DFT results

Q: What does HSE06 give for Ir on Sn's site in rutile SnO2 [P42/mnm] (charge +1, spin 1, about D2h symmetry, nucleus: Ir with 6 O at 1.94 to 1.97 Å, part of the defect and with the most spin) (remark: transition-metal guests' couplings missed their lab check; the orbital term is left out, and may be large; the isotropic part lacks core polarization; in a test radical the isotropic part was over 25% off the all-electron value)?
A: The anisotropic ¹⁹³Ir hyperfine constant b (A∥ = a + 2b) is 10.8 MHz.